intermetallic Mg2LaZn2Sn2 (R-3m, no. 166); r2SCAN meta-GGA; average volume per atom: 22.9 Å³ per atom
magnesium manganese hafnium selenide (MgMnHfSe4) (Imma, no. 74), point defect Ag_Mn, 1 in 4; r²SCAN+rVV10 (remark: doubtful: it includes the strain energy of another functional's geometry); energy of substitution: 2.08 eV
Al3BGa2N6 (R3, no. 146), point defect Ge_Ga (site 2 of 2), 1 in 8; TASK; calculated widest DOS gap near the Fermi level EF: 3.755 eV; calculated HOMO-LUMO gap: 0.000 eV
Al2B3GaIn2P8 (P222, no. 16); MGGAC (remark: doubtful); electron band mass: 0.55 m_0
F2H2Sn (P2_1, no. 4), point defect Ga_Sn, 1 in 6; HSE06+D3(BJ) (remark: doubtful: differences from other cells or methods may come from unequal k-meshes, smearings or other settings); max. atomic spin moment ms: 0.216 μB
Ta2NbIn2S6 (C2), Te substituting for S, 1 in 18; r2SCAN meta-GGA; near-Fermi-level density of states (DOS, window half-width ≈ 0.4 eV): 0.263 states/eV per atom
B11 TiAu (P4/nmm), Co substituting for Ti, 1 in 16; HSE06 hybrid DFT; spin polarization P close to the Fermi level: 1.34 %; total magnetic moment per cell: 3.051 μB; max. atomic spin moment ms: 2.149 μB
yttrium platinum nickel carbide (Y2PtNiC) (P4/mmm, no. 123); DFT-LDA; near-Fermi-level density of states (DOS, window half-width ≈ 0.4 eV): 0.504 states/eV per atom
intermetallic Nb2Ni (I4/mcm, no. 140); HSE06 hybrid DFT; calculated E_gap: 0.00 eV
Ag2K10O4PdPt (I4/mmm, no. 139); vdW-DF-cx (remark: doubtful: it includes the strain energy of another functional's geometry); enthalpy of mixing ΔH_mix from the P4/mmm end members K5PtAgO2 and K5PdAgO2: -0.102 meV atom⁻¹
titanium sulfide (TiS3) (P2_1/m, no. 11), point defect Bi_Ti, 1 in 8; DFT (PBEsol) (remark: doubtful); total magnetic moment per cell: 0.330 μB; max. atomic spin moment ms: 0.022 μB
nickel niobium oxide (NiNbO4) (I4_1md, no. 109); DFT (PBEsol); ΘD (elastic): 585.6 K
intermetallic SrMgPdZn (R3m, no. 160), point defect K_Sr, 1 in 13; r2SCAN meta-GGA; energy of substitution: 1.16 eV
Sc3Pt2Ag3 (P-62m), (10-10) surface, 12.5 Å film; DFT (PBEsol); E_vac − EF: 3.70 eV
CrGeO4 (I41md); HSE06 hybrid DFT; max. atomic spin moment ms: 1.880 μB
magnesium manganese silicide (MgMnSi) (P4/nmm, no. 129), (100) slab, 9.5 Å film; r2SCAN meta-GGA; magnetization M: 1.14 Bohr magnetons per atom